1. hexagonal Ta12TlGe3C6Se6 [P-62m]: DFT-r2SCAN compression modulus 77 GPa
2. cubic Li4(BH4)(NH2)3 [I213]: DFT-r2SCAN compression modulus 24 GPa
3. arsenopyrite-type RuSbTe: r²SCAN+rVV10 compression modulus 123 GPa
4. orthorhombic Li4Ba2SrBi4 [Immm]: r²SCAN+rVV10 compression modulus 32 GPa
5. tetragonal Ta3Ru8Al3Sn2 [P4/mmm]: r²SCAN+rVV10 compression modulus 251 GPa
6. trigonal Ba7LaTa15TcO48 [P3]: DFT-r2SCAN compression modulus 101 GPa
7. trigonal Y7Bi3Te6 [P-31m]: r²SCAN+rVV10 compression modulus 43 GPa
8. triclinic Cu4Mo5O17 [P-1]: DFT-r2SCAN compression modulus 86 GPa
9. π-DyBO3: DFT-r2SCAN compression modulus 183 GPa
10. tetragonal Ba2Sc5Al3O2 [I4/mmm]: DFT-PBEsol compression modulus 43 GPa
11. monoclinic Ag2In2TeS3 [C2]: r²SCAN+rVV10 compression modulus 55 GPa
12. NaNdS2 [R-3m]: r²SCAN+rVV10 compression modulus 47 GPa
13. cubic Ag3CdO4 [P-43n]: DFT-r2SCAN compression modulus 138 GPa
14. LiZr3Pd2N [Fd-3m]: DFT-PBEsol compression modulus 153 GPa
15. tetragonal CsSc6Ir5PtAl2Te2 [P-4m2]: DFT-r2SCAN compression modulus 66 GPa
16. orthorhombic La2Mo2O9 [Cmc21]: r²SCAN+U compression modulus 58 GPa